{"compound": "MgSnN2", "space_group": "Pna21", "method": "PBE", "enthalpy of formation [eV per atom]": -0.33}